First-principles data

| crystal | symmetry | case | functional | remark | result |
|---|---|---|---|---|---|
| amorphous SiO2 with 4.1 OH per nm² | - | band of the symmetric C-H stretch of CH2 bonded to C and Si (one mode per cell) at the reacting site after the step O-H* + Si(nPr)(OMe)3 → O-Si(nPr)(OMe)2* + MeOH, 1.5 nm² cell | rev-vdW-DF2 | such values missed their lab check in r2SCAN+rVV10; one small patch, and a learned potential made the glass; the product may have lower forms | harmonic vibrational frequency 2911 cm⁻¹ |
| fluorosilicate glass (SiOF) with 7% F (modelled as Si36F8O68) | - | reaction Si-O + HCl → Si-Cl + H-O of one molecule with one Si-O bond, at one 1.62 Å bond picked as typical, with the attacked Si bonded to 4 O, and the leaving O to 2 Si at an angle of 142° to the bond | rev-vdW-DF2 on r2SCAN+rVV10 geometries | the same calculation in r2SCAN+rVV10 missed its lab check on reaction energies; the glass is a bond-switching model | product-state energy with the free molecule plus empty glass as the zero of energy (negative = more stable) 0.98 eV |
| GaN | P63mc | extrinsic stacking fault on (0001) | LDA on r2SCAN geometries | not checked against measurements | fault energy per unit area 62.0 mJ/m² |
| aq. HO2⁻ oxidation of SiH3-SnH3 (Si-Sn bond, cluster model for SiGeSn) | - | stepwise oxidation mechanism, 3 additional explicit waters, etchant concentration 1 mol/L | ωB97M-V/C-PCM//B3LYP-D4 | this method missed its lab check; the change with temperature is unreliable | lg(k/s⁻¹) per bond from Eyring theory at 80 °C and c(etchant) = 1 mol/L 7.1 |